First-principles data

ThCr2Si2-type BaRh2As2 was studied in PBEsol, where its formation energy equals -0.84 eV/atom.
Within WC, Ta substituting for Zr in rock-salt ZrC [Fm-3m] (12.5% Ta) is found to have a density of states within about 0.4 eV of the Fermi level of 0.182 states/eV per atom.
A sheet of Bi2Br3I3 [Cm] (2 layers) was studied in PBE+D3(BJ), where its mean electron effective mass equals 0.42 m_e.
Within PBE+D3(BJ), a two-dimensional crystal of rhombohedral InSbSeTe2 [R3m] (3 layers) is found to have a mean distance to the nearest neighbour of 2.924 Å, a height between the outermost atoms of 26.03 Å and a mean spacing of the layers of 9.623 Å.